Calculated properties

At the PET-OMat-S (machine-learned potential) level, Rh3Ge (space group Pm-3m) shows a longitudinal speed of sound in a polycrystal of 5.288 km/s, a transverse speed of sound in a polycrystal of 2.634 km/s and an elastic Debye temperature of 363.6 K.

According to PET-MAD-S 1.6 (machine-learned potential), SrBi3 (space group Pm-3m) has a longitudinal speed of sound in a polycrystal of 2.510 km/s, a transverse speed of sound in a polycrystal of 1.010 km/s and an elastic Debye temperature of 107.1 K.